Relaxed structures from a DFT study of an O vacancy near the interface of amorphous Al2O3 on ZnO(11-20)

They can include metastable forms and reference structures, such as a clean host or a free molecule. Learned potentials proposed many of the starting structures, and made any amorphous part.

A periodic cell (Al50O138Zn64, charge +2), relaxed in r2SCAN:
252
Lattice="11.2082 0 0 0 10.4233 0 0 0 24.4161" pbc="T T T"
Zn 7.526 2.71 0.24
O 3.939 7.169 0.514
O 9.684 1.745 0.582
Zn 3.822 5.169 0.612
O 7.569 10.058 0.598
Zn 9.561 10.211 0.583
O 7.553 4.605 0.715
Zn 1.865 2.622 0.79
O 1.866 4.617 0.753
O 9.468 7.278 0.834
Zn 1.985 7.915 0.759
Zn 7.636 7.934 0.817
O 2.002 9.816 0.806
Zn 3.745 0.08 0.932
O 3.784 2.088 0.854
Zn 9.31 5.248 0.926
O 6.716 2.089 2.207
Zn 10.341 2.531 2.248
Zn 6.631 5.214 2.248
Zn 4.821 7.812 2.243
Zn 6.727 0.138 2.29
O 4.724 4.66 2.289
O 4.877 9.803 2.345
O 10.384 9.776 2.346
Zn 1.032 10.406 2.34
O 1.035 1.971 2.39
Zn 4.878 2.695 2.397
O 10.408 4.525 2.371
O 1.123 7.185 2.431
O 6.677 7.21 2.359
Zn 10.479 7.819 2.415
Zn 1.036 5.234 2.455
Zn 7.613 2.641 3.847
O 9.47 1.974 3.936
O 7.581 4.609 3.928
Zn 3.867 5.242 3.946
O 3.912 7.22 3.912
O 7.62 9.794 3.893
Zn 3.9 10.416 3.946
Zn 9.483 10.422 3.946
O 3.904 1.976 3.96
Zn 2.024 2.58 3.972
O 2.022 4.559 4.005
Zn 9.459 5.178 3.98
O 9.486 7.159 3.995
Zn 2.044 7.844 4.012
Zn 7.623 7.807 3.955
O 2.027 9.815 3.989
O 6.713 1.971 5.534
Zn 10.433 2.582 5.53
Zn 6.679 5.226 5.528
Zn 4.833 7.814 5.539
Zn 6.707 10.419 5.477
O 1.092 1.961 5.611
Zn 4.84 2.607 5.559
O 4.816 4.585 5.564
O 10.425 4.556 5.592
Zn 1.082 5.186 5.606
O 1.097 7.165 5.62
O 6.7 7.202 5.611
Zn 10.438 7.794 5.575
O 4.843 9.794 5.58
O 10.406 9.777 5.594
Zn 1.061 10.411 5.57
Zn 7.681 2.623 7.101
O 7.642 4.584 7.146
Zn 3.827 10.398 7.131
O 3.916 1.949 7.19
O 9.521 1.948 7.195
Zn 2.035 2.58 7.211
O 2.03 4.553 7.227
Zn 3.882 5.201 7.169
Zn 9.524 5.179 7.212
O 3.916 7.179 7.186
O 9.509 7.159 7.211
Zn 2.033 7.766 7.225
Zn 7.652 7.78 7.211
O 1.993 9.748 7.195
O 7.643 9.768 7.168
Zn 9.515 10.403 7.217
Zn 6.473 0.131 8.417
Zn 6.691 5.159 8.73
O 6.745 1.978 8.782
Zn 10.479 2.542 8.79
Zn 4.838 2.621 8.78
O 10.452 4.511 8.833
O 4.83 4.582 8.809
Zn 4.839 7.767 8.803
Zn 10.473 7.75 8.79
O 4.806 9.753 8.777
Zn 1.114 10.379 8.808
O 1.137 1.929 8.869
Zn 1.117 5.142 8.859
O 1.124 7.128 8.874
O 6.736 7.189 8.895
O 10.408 9.739 8.879
O 7.651 4.548 10.34
O 9.579 1.828 10.45
O 3.989 1.939 10.396
Zn 7.72 2.538 10.389
Zn 3.904 5.148 10.446
O 3.955 7.124 10.432
O 9.56 7.074 10.394
O 2.016 9.718 10.409
Zn 3.869 10.387 10.396
Zn 2.109 2.533 10.486
O 2.047 4.519 10.477
Zn 9.576 5.037 10.502
Zn 2.086 7.75 10.462
Zn 7.669 7.231 10.556
Zn 9.957 10.368 10.628
O 4.862 9.721 11.945
O 6.801 1.794 12.033
Zn 10.668 2.379 12.057
Zn 4.88 2.481 12.069
O 10.549 4.331 12.07
O 4.872 4.499 12.104
Zn 6.757 5.033 12.078
Zn 10.494 7.561 12.061
Zn 4.843 7.736 12.085
O 1.327 1.775 12.152
Zn 1.173 5.076 12.193
O 1.222 7.119 12.207
O 10.574 9.545 12.236
Zn 1.242 10.239 12.195
O 6.713 7.044 12.258
Zn 6.606 10.274 12.53
O 8.111 9.237 13.019
O 8.037 4.104 13.102
O 9.218 6.461 13.092
O 2.643 9.354 13.234
O 9.322 1.515 13.386
O 3.735 1.612 13.383
Al 7.786 2.433 13.418
O 2.442 4.188 13.418
O 3.729 6.775 13.413
Al 9.682 4.808 13.646
Al 3.989 5.03 13.62
Al 7.926 7.549 13.6
Al 2.234 7.704 13.601
Al 4.059 10.324 13.613
Al 2.188 2.4 13.81
Al 9.566 9.901 13.94
O 0.545 2.868 14.341
O 0.161 5.572 14.357
O 5.623 10.052 14.358
O 11.096 0.219 14.604
Al 10.385 1.915 14.843
O 6.757 2.024 14.773
O 9.713 8.258 14.847
O 4.923 4.261 14.885
O 9.506 3.684 15.079
O 1.254 8.109 15.067
Al 11.009 7.09 15.185
O 7.399 7.212 15.244
Al 1.279 4.377 15.262
Al 6.804 0.331 15.424
O 8.553 0.045 15.471
O 2.517 0.35 15.589
O 2.513 2.972 15.728
O 2.735 5.55 15.717
Al 1.032 9.855 15.697
Al 6.111 3.212 15.919
Al 3.75 4.152 16.293
O 4.899 7.723 16.303
O 6.878 4.799 16.366
Al 6.213 6.469 16.439
Al 8.733 7.59 16.46
O 10.188 1.811 16.61
O 10.227 6.599 16.677
Al 3.172 1.483 16.833
Al 10.054 3.569 16.764
O 4.634 2.672 16.908
O 0.408 4.39 16.856
Al 3.431 6.759 16.991
Al 9.497 0.167 17.079
O 6.314 10.418 17.051
O 11.192 9.77 17.194
O 7.222 2.56 17.295
O 4.606 5.41 17.448
Al 5.02 9.091 17.646
O 1.741 6.864 17.73
O 8.854 8.899 17.669
O 3.901 0.027 17.819
O 7.351 6.942 17.752
Al 7.478 4.214 17.894
Al 0.205 5.932 17.991
O 9.206 4.337 18.129
Al 7.002 1.134 18.277
O 2.154 1.61 18.387
O 3.93 7.855 18.474
O 8.686 0.738 18.626
O 2.823 4.17 18.812
Al 11.115 9.039 18.839
Al 7.665 8.282 18.874
Al 4.543 4.521 19.029
Al 1.349 3.063 19.092
O 10.704 7.312 19.123
Al 2.825 0.159 19.194
O 6.304 4.15 19.214
Al 2.382 7.674 19.178
O 6.169 9.209 19.163
O 1.645 9.257 19.32
O 10.898 2.381 19.397
O 0.406 4.746 19.379
Al 9.993 3.941 19.752
O 6.279 1.486 19.947
Al 9.698 1.258 20.094
O 10.398 9.946 20.187
O 8.647 2.782 20.297
O 2.182 6.638 20.495
O 8.164 7.765 20.475
Al 5.705 10.289 20.505
Al 6.979 3.127 20.558
Al 9.802 6.972 20.64
Al 2.359 4.817 20.68
O 3.906 10.33 20.66
O 4.221 4.746 20.766
O 1.828 3.05 20.85
O 9.486 5.236 20.889
O 6.88 4.399 21.805
O 11.04 7.636 21.769
O 6.653 9.664 21.854
O 1.379 0.186 22.03
O 10.129 1.17 21.972
Al 10.884 9.927 21.957
Al 5.291 5.098 22.114
O 5.457 6.858 22.135
Al 7.106 7.796 22.112
Al 1.659 1.991 22.198
Al 1.604 7.091 22.155
O 1.851 5.266 22.371
Al 3.126 10.122 22.351
Al 8.662 4.949 22.495
O 2.927 8.281 22.536
O 3.301 1.587 22.735
O 8.486 6.798 22.76
O 8.774 3.3 23.094
Al 10.114 2.272 23.362
Al 4.577 7.929 23.406
O 10.177 9.221 23.447
O 0.67 2.805 23.477
O 4.628 4.18 23.502
Al 10.232 7.361 23.549
O 6.128 1.579 23.635
O 10.297 5.315 23.583
O 4.518 9.816 23.574
Al 6.366 10.165 23.619
Al 4.558 2.404 23.68
Al 0.841 5.048 23.761
O 6.391 8.248 23.813
O 0.874 6.971 23.917

A periodic cell (Al50O138Zn64, charge +2), relaxed in r2SCAN:
252
Lattice="11.2082 0 0 0 10.4233 0 0 0 24.4161" pbc="T T T"
Zn 7.514 2.714 0.233
O 3.935 7.17 0.512
O 9.687 1.745 0.585
Zn 3.819 5.17 0.608
O 7.564 10.059 0.588
Zn 9.556 10.213 0.585
O 7.548 4.609 0.713
O 3.777 2.089 0.85
Zn 1.859 2.624 0.789
O 1.861 4.622 0.753
O 9.463 7.284 0.84
Zn 1.981 7.917 0.759
Zn 7.63 7.937 0.809
O 1.999 9.816 0.812
Zn 3.744 0.081 0.924
Zn 9.305 5.252 0.932
O 6.713 2.09 2.208
Zn 10.339 2.532 2.25
Zn 6.626 5.216 2.246
Zn 4.817 7.814 2.238
Zn 6.725 0.138 2.28
O 4.72 4.66 2.286
O 4.874 9.804 2.341
O 10.383 9.778 2.349
Zn 1.03 10.41 2.342
O 1.033 1.974 2.394
Zn 4.873 2.694 2.391
O 10.405 4.526 2.375
O 1.12 7.186 2.433
O 6.673 7.212 2.356
Zn 10.477 7.821 2.419
Zn 1.034 5.234 2.456
Zn 7.611 2.641 3.845
Zn 9.481 0 3.947
O 9.469 1.975 3.941
O 7.58 4.61 3.926
Zn 3.865 5.242 3.942
O 3.909 7.22 3.91
O 7.618 9.795 3.888
Zn 3.899 10.417 3.94
O 3.903 1.977 3.96
Zn 2.024 2.581 3.973
O 2.021 4.559 4.006
Zn 9.457 5.179 3.982
O 9.483 7.16 4.001
Zn 2.042 7.845 4.011
Zn 7.621 7.808 3.95
O 2.027 9.816 3.991
O 6.714 1.971 5.539
Zn 10.433 2.582 5.532
Zn 6.679 5.226 5.525
Zn 4.833 7.814 5.533
Zn 6.708 10.42 5.472
O 1.092 1.962 5.615
Zn 4.841 2.606 5.556
O 4.817 4.584 5.561
O 10.425 4.556 5.594
Zn 1.081 5.186 5.605
O 1.095 7.166 5.623
O 6.7 7.202 5.61
Zn 10.436 7.794 5.58
O 4.845 9.794 5.575
O 10.406 9.776 5.595
Zn 1.061 10.412 5.57
Zn 7.685 2.622 7.103
O 7.644 4.583 7.144
Zn 3.829 10.399 7.123
O 3.919 1.949 7.191
O 9.524 1.947 7.202
Zn 2.038 2.579 7.213
O 2.03 4.553 7.227
Zn 3.883 5.2 7.163
Zn 9.525 5.179 7.212
O 3.915 7.177 7.182
O 9.509 7.16 7.221
Zn 2.033 7.766 7.226
Zn 7.652 7.78 7.207
O 1.996 9.748 7.196
O 7.647 9.768 7.166
Zn 9.518 10.403 7.217
Zn 6.479 0.134 8.414
Zn 6.692 5.154 8.725
O 6.752 1.978 8.793
Zn 10.485 2.542 8.793
Zn 4.842 2.618 8.78
O 10.456 4.51 8.833
O 4.832 4.579 8.803
Zn 10.472 7.747 8.8
Zn 4.841 7.767 8.794
O 4.813 9.752 8.767
Zn 1.123 10.378 8.809
O 1.142 1.928 8.875
Zn 1.119 5.143 8.857
O 1.124 7.129 8.878
O 6.736 7.185 8.895
O 10.415 9.737 8.879
O 7.663 4.55 10.334
O 3.995 1.938 10.4
Zn 7.727 2.535 10.401
Zn 3.902 5.143 10.436
O 3.951 7.12 10.422
O 9.571 7.072 10.418
O 2.03 9.714 10.409
Zn 3.88 10.388 10.383
O 9.589 1.833 10.462
Zn 2.114 2.537 10.492
O 2.044 4.523 10.478
Zn 9.591 5.03 10.505
Zn 7.679 7.215 10.547
Zn 2.081 7.746 10.467
Zn 9.976 10.374 10.624
O 4.905 9.717 11.919
O 6.814 1.796 12.056
Zn 10.68 2.381 12.069
Zn 4.886 2.48 12.073
O 10.554 4.335 12.079
O 4.886 4.493 12.081
Zn 6.766 5.009 12.069
Zn 10.496 7.563 12.089
Zn 4.846 7.73 12.061
O 1.335 1.769 12.155
Zn 1.184 5.073 12.212
O 1.233 7.125 12.231
O 10.598 9.554 12.232
Zn 1.269 10.237 12.197
O 6.708 7.026 12.256
Zn 6.649 10.276 12.522
O 8.142 9.214 13.005
O 8.051 4.097 13.097
O 9.213 6.463 13.133
O 2.684 9.353 13.221
O 9.33 1.497 13.405
O 3.748 1.594 13.386
Al 7.8 2.434 13.447
O 2.471 4.16 13.382
O 3.761 6.763 13.41
Al 4.003 5.01 13.603
Al 7.893 7.539 13.574
Al 2.28 7.707 13.602
Al 4.109 10.313 13.565
Al 9.688 4.804 13.658
Al 2.202 2.395 13.811
Al 9.598 9.917 13.912
O 0.558 2.865 14.343
O 5.653 10.038 14.345
O 0.188 5.545 14.356
O 11.11 0.229 14.615
O 6.796 2.022 14.819
O 9.852 8.281 14.811
Al 10.401 1.92 14.858
O 4.918 4.221 14.861
O 9.508 3.674 15.081
O 1.333 8.11 15.087
Al 11.114 7.069 15.177
Al 1.261 4.344 15.31
O 7.459 7.313 15.287
Al 6.806 0.323 15.437
O 8.546 10.386 15.468
O 2.486 0.354 15.64
O 2.513 2.968 15.74
O 2.721 5.536 15.709
Al 1.018 9.851 15.724
Al 6.16 3.237 15.958
O 6.885 4.861 16.245
Al 3.768 4.142 16.271
O 4.936 7.74 16.307
Al 8.896 7.72 16.3
Al 6.245 6.511 16.418
O 10.133 1.789 16.609
O 10.267 6.63 16.648
Al 9.962 3.547 16.802
Al 3.177 1.487 16.851
O 4.652 2.67 16.911
O 0.353 4.352 16.879
Al 3.421 6.744 16.983
O 6.31 0.098 17.077
Al 9.444 0.147 17.089
O 11.111 9.72 17.202
O 7.283 2.749 17.349
O 4.58 5.391 17.435
O 8.693 8.822 17.639
O 1.715 6.835 17.726
Al 5.008 9.107 17.654
O 3.903 0.038 17.836
Al 7.442 4.582 17.91
O 7.237 6.634 17.936
Al 0.17 5.912 18
O 9.203 4.44 18.152
Al 7.025 1.277 18.251
O 2.142 1.606 18.397
O 3.891 7.856 18.431
O 8.671 0.731 18.617
O 2.795 4.167 18.818
Al 7.593 8.121 18.868
Al 11.119 9.035 18.87
Al 4.514 4.527 19.033
Al 1.328 3.061 19.086
O 10.672 7.315 19.122
O 6.139 9.122 19.142
Al 2.823 0.163 19.205
O 6.273 4.204 19.222
Al 2.361 7.661 19.162
O 1.641 9.255 19.309
O 10.867 2.395 19.355
O 0.403 4.756 19.412
Al 9.973 3.954 19.755
O 6.276 1.497 19.92
Al 9.685 1.268 20.085
O 10.388 9.955 20.19
O 8.639 2.784 20.298
Al 6.969 3.156 20.521
O 2.17 6.647 20.494
O 8.146 7.738 20.485
Al 5.723 10.275 20.457
Al 2.316 4.817 20.669
Al 9.79 6.969 20.652
O 3.917 10.324 20.652
O 1.793 3.04 20.848
O 4.183 4.747 20.772
O 9.474 5.237 20.907
O 6.868 4.398 21.804
O 11.031 7.64 21.769
O 6.646 9.662 21.834
O 1.38 0.179 22.022
O 10.138 1.184 21.967
Al 10.879 9.936 21.96
Al 5.273 5.094 22.103
O 5.448 6.854 22.135
Al 7.096 7.791 22.111
Al 1.649 1.986 22.199
Al 1.597 7.095 22.154
Al 3.132 10.123 22.339
O 1.825 5.268 22.364
Al 8.644 4.948 22.506
O 2.923 8.282 22.535
O 3.296 1.587 22.727
O 8.478 6.801 22.774
O 8.768 3.3 23.103
Al 10.112 2.277 23.366
Al 4.571 7.929 23.402
O 10.172 9.227 23.447
O 0.67 2.8 23.485
O 4.619 4.18 23.5
O 6.121 1.58 23.637
O 10.289 5.317 23.594
Al 10.224 7.365 23.554
O 4.514 9.817 23.57
Al 6.361 10.168 23.603
Al 4.551 2.404 23.673
Al 0.832 5.056 23.764
O 6.385 8.253 23.806
O 0.867 6.978 23.918

A periodic cell (Al50O138Zn64, charge +2), relaxed in r2SCAN:
252
Lattice="11.2082 0 0 0 10.4233 0 0 0 24.4161" pbc="T T T"
Zn 7.534 2.703 0.252
O 3.938 7.164 0.518
O 9.664 1.742 0.586
Zn 3.817 5.166 0.624
O 7.564 10.057 0.612
Zn 9.552 10.207 0.592
O 7.551 4.601 0.717
Zn 1.857 2.621 0.793
O 1.861 4.619 0.764
O 9.463 7.28 0.843
Zn 1.987 7.914 0.774
Zn 7.631 7.935 0.835
O 1.993 9.816 0.797
Zn 3.736 0.081 0.933
O 3.776 2.087 0.858
Zn 9.304 5.251 0.939
O 6.705 2.082 2.209
Zn 6.714 0.131 2.304
Zn 10.326 2.525 2.254
O 4.716 4.653 2.298
Zn 6.625 5.202 2.254
Zn 4.813 7.801 2.254
O 4.867 9.791 2.333
Zn 1.018 10.401 2.332
O 1.018 1.964 2.384
Zn 4.868 2.689 2.404
O 10.397 4.519 2.38
O 1.112 7.179 2.432
O 6.668 7.197 2.364
Zn 10.469 7.813 2.432
O 10.371 9.77 2.352
Zn 1.024 5.228 2.467
O 9.449 1.96 3.933
Zn 7.593 2.626 3.857
O 7.566 4.594 3.936
O 3.893 7.204 3.912
O 7.599 9.777 3.902
Zn 3.878 10.403 3.924
O 3.883 1.963 3.954
Zn 2.006 2.568 3.965
O 2.007 4.545 4.012
Zn 3.853 5.229 3.955
Zn 9.441 5.165 3.989
O 9.468 7.145 4.001
Zn 2.029 7.833 4.019
Zn 7.604 7.792 3.967
O 2.005 9.803 3.979
Zn 9.459 10.408 3.95
O 6.689 1.946 5.534
Zn 10.4 2.565 5.53
Zn 6.661 5.2 5.541
O 4.823 9.768 5.536
Zn 6.686 10.392 5.497
O 1.057 1.942 5.588
Zn 4.821 2.589 5.555
O 10.403 4.538 5.602
O 4.798 4.564 5.568
Zn 1.059 5.17 5.608
O 1.07 7.146 5.615
O 6.678 7.177 5.614
Zn 4.809 7.79 5.551
Zn 10.412 7.775 5.59
O 10.367 9.756 5.599
Zn 1.018 10.392 5.551
Zn 7.641 2.581 7.116
Zn 3.766 10.39 7.053
O 3.875 1.938 7.174
O 9.49 1.925 7.191
Zn 2.002 2.566 7.176
O 2.003 4.536 7.231
O 7.616 4.546 7.16
Zn 3.868 5.163 7.184
Zn 9.493 5.151 7.221
O 3.887 7.135 7.183
O 9.483 7.131 7.223
Zn 2.014 7.739 7.22
Zn 7.625 7.752 7.215
O 1.941 9.718 7.167
O 7.623 9.738 7.186
Zn 9.489 10.379 7.232
Zn 6.424 0.039 8.462
O 4.711 9.718 8.634
Zn 6.669 5.129 8.749
O 1.097 1.896 8.825
O 6.709 1.901 8.781
Zn 4.813 2.548 8.779
Zn 10.444 2.532 8.777
O 4.816 4.509 8.811
Zn 10.43 7.727 8.807
Zn 4.808 7.757 8.811
Zn 1.117 10.343 8.804
O 10.426 4.499 8.852
Zn 1.093 5.128 8.86
O 1.084 7.113 8.872
O 6.705 7.15 8.89
O 10.403 9.716 8.891
O 7.64 4.48 10.337
O 9.531 1.794 10.424
O 3.977 1.873 10.428
Zn 2.115 2.514 10.373
Zn 7.662 2.48 10.38
Zn 3.9 5.08 10.449
O 3.917 7.034 10.404
O 9.5 7.096 10.433
Zn 2.095 7.729 10.422
O 2.062 9.702 10.402
Zn 3.96 10.299 10.396
O 2.022 4.491 10.478
Zn 9.53 5.055 10.506
Zn 7.588 7.331 10.563
Zn 9.944 10.343 10.633
O 5.39 9.4 11.312
O 1.25 1.782 12.031
Zn 10.58 2.401 11.985
Zn 4.876 7.703 12.03
O 6.788 1.786 12.067
Zn 4.874 2.417 12.101
O 4.885 4.446 12.112
O 10.553 4.352 12.072
Zn 6.773 4.98 12.067
Zn 10.495 7.58 12.067
Zn 1.167 5.138 12.184
O 1.247 7.171 12.214
Zn 1.297 10.215 12.159
O 6.754 6.961 12.294
O 10.595 9.561 12.255
Zn 6.51 10.237 12.541
O 8.073 4.101 13.127
O 8.092 9.249 13.11
O 9.284 6.495 13.182
O 2.811 9.393 13.188
O 9.354 1.525 13.4
O 3.631 1.645 13.427
Al 7.801 2.426 13.419
O 2.465 4.223 13.375
O 3.785 6.773 13.392
Al 2.09 2.489 13.494
Al 4.025 5.026 13.624
Al 7.918 7.535 13.591
Al 2.319 7.742 13.566
Al 9.717 4.818 13.668
Al 9.591 9.907 13.965
Al 3.771 0.068 14.2
O 5.496 10.137 14.339
O 0.617 2.866 14.355
O 0.225 5.554 14.373
O 11.16 0.246 14.609
Al 10.429 1.939 14.844
O 6.782 2.019 14.784
O 4.935 4.233 14.895
O 9.824 8.315 14.912
O 1.334 8.133 15.04
O 9.562 3.685 15.091
Al 11.078 7.086 15.175
Al 1.324 4.347 15.329
O 7.455 7.261 15.265
Al 6.805 0.313 15.39
O 8.567 0.053 15.489
O 2.648 0.264 15.63
O 2.78 5.554 15.707
Al 1.041 9.838 15.713
O 2.494 2.999 15.943
Al 6.149 3.221 15.925
Al 3.787 4.158 16.325
O 4.933 7.738 16.317
O 6.89 4.828 16.37
Al 6.274 6.514 16.445
Al 8.814 7.63 16.455
O 10.221 1.815 16.612
O 10.283 6.611 16.675
Al 10.064 3.57 16.791
Al 3.195 1.558 16.929
O 4.696 2.67 16.932
O 0.408 4.397 16.89
O 6.322 0.003 17.03
Al 3.459 6.76 16.997
Al 9.517 0.189 17.089
O 0.03 9.794 17.205
O 7.265 2.59 17.298
O 4.611 5.412 17.481
O 1.766 6.856 17.733
O 8.922 8.914 17.699
Al 5.041 9.109 17.673
O 7.398 6.963 17.765
O 3.93 0.058 17.864
Al 7.488 4.248 17.907
Al 0.222 5.931 18.005
O 9.217 4.359 18.145
Al 7.009 1.155 18.264
O 2.155 1.597 18.444
O 3.94 7.876 18.477
O 8.691 0.754 18.625
Al 11.119 9.039 18.845
O 2.836 4.163 18.857
Al 7.704 8.302 18.885
Al 1.353 3.071 19.118
Al 4.553 4.531 19.062
O 10.721 7.31 19.133
Al 2.836 0.145 19.235
O 6.316 4.165 19.227
Al 2.395 7.667 19.186
O 6.202 9.228 19.163
O 1.653 9.246 19.331
O 10.898 2.39 19.394
O 0.417 4.753 19.403
Al 10.002 3.951 19.767
O 6.289 1.498 19.942
Al 9.704 1.266 20.102
O 10.404 9.953 20.186
O 8.658 2.789 20.308
O 2.2 6.635 20.507
O 8.183 7.779 20.487
Al 5.726 10.301 20.514
Al 6.991 3.135 20.568
Al 2.37 4.813 20.706
Al 9.815 6.976 20.652
O 3.927 10.321 20.682
O 4.234 4.745 20.797
O 1.819 3.053 20.878
O 9.494 5.244 20.902
O 6.891 4.404 21.818
O 11.051 7.653 21.774
O 6.667 9.67 21.863
O 1.387 0.177 22.029
O 10.136 1.167 21.975
Al 10.889 9.919 21.96
Al 5.305 5.1 22.139
O 5.468 6.861 22.143
Al 7.116 7.802 22.124
Al 1.658 1.981 22.214
Al 1.612 7.097 22.164
O 1.853 5.273 22.388
Al 3.134 10.119 22.366
Al 8.671 4.951 22.509
O 2.936 8.28 22.545
O 3.305 1.583 22.743
O 8.495 6.803 22.767
O 8.783 3.3 23.097
Al 10.115 2.265 23.37
Al 4.584 7.928 23.416
O 0.67 2.783 23.494
O 4.635 4.179 23.519
O 10.172 9.225 23.452
O 6.131 1.579 23.639
O 10.298 5.319 23.596
Al 10.23 7.368 23.562
O 4.524 9.814 23.585
Al 6.369 10.166 23.631
Al 4.56 2.402 23.689
Al 0.842 5.07 23.779
O 6.398 8.249 23.82
O 0.873 6.981 23.924
